Crystal & System & Method & Harmonic normal-mode frequency no. 1 of 6 counted from the lowest [cm^-1] & Harmonic normal-mode frequency no. 2 of 6 counted from the lowest [cm^-1] & Harmonic normal-mode frequency no. 3 of 6 counted from the lowest [cm^-1] & Harmonic normal-mode frequency no. 4 of 6 counted from the lowest [cm^-1] & Harmonic normal-mode frequency no. 5 of 6 counted from the lowest [cm^-1] & Harmonic normal-mode frequency no. 6 of 6 counted from the lowest [cm^-1] \\
\hline
gaseous IrO3⁻ & triplet, anion of: iridium trioxide & ωB97X-D3(BJ) & 243 & 288 & 290 & 906 & 907 & 971 \\